YAlCO in #166, (11$\bar{2}$0) surface, t$_{film}$ = 6.9 Å | N12 (remark: doubtful: it includes the strain energy of another functional's geometry) | surface formation energy 1.72 J/m²
CsTlTeSe$_2$ in #12, (010) surface, t$_{film}$ = 8.1 Å | PBEsol | surface formation energy 0.24 J/m²
TlCdBr3 in Pnma, (001) surface, 15.2 Å film | PBEsol | surface formation energy 0.10 J/m²
NaIrS2 in P-3m1, (11-20) surface, 7.3 Å film | HSE06 (remark: doubtful: it includes the strain energy of another functional's geometry) | surface formation energy 1.22 J/m²
ordered In$_{0.2}$Ga$_{0.6}$Al$_{0.2}$Sb in #8, (010) surface, t$_{film}$ = 8.8 Å | GAM (remark: doubtful: it includes the strain energy of another functional's geometry) | surface formation energy 0.37 J/m²
Ga$_4$NAs$_2$Sb in #121, (100) surface, t$_{film}$ = 8.3 Å | PET-OMat-S+D3(BJ) (machine-learned potential) (remark: doubtful: the cells may differ in a second way, such as a distortion that only some of them made, so their differences needn't come from the stated change) | surface formation energy 1.12 J/m²
intermetallic Pd$_7$Cu$_4$Ga in #164, (10$\bar{1}$0) surface, t$_{film}$ = 7.3 Å | rev-vdW-DF2 (remark: doubtful: it includes the strain energy of another functional's geometry) | surface formation energy 1.76 J/m²
Rb2CoF4 in I4/mmm, (001) surface, 6.8 Å film | MACE-MPA-0 (machine-learned potential) | surface formation energy 0.05 J/m²
CoCu in R-3m, (10-11) surface, 4.3 Å film | HISS (remark: doubtful: it includes the strain energy of another functional's geometry) | surface formation energy 1.56 J/m²
intermetallic Sc$_3$Au$_2$CuZn$_3$ in #189, (10$\bar{1}$0) surface, t$_{film}$ = 6.1 Å | PBEsol | surface formation energy 1.63 J/m²
Nb2WCrC2(110) in P4mm, #99, film 11.1 angstroms in thickness | r2SCAN | surface formation energy 2.29 J/m²
Ga$_3$Al$_3$Sb$_2$PAs$_3$ in #8, (010) surface, t$_{film}$ = 12.3 Å | r2SCAN | surface formation energy 0.67 J/m²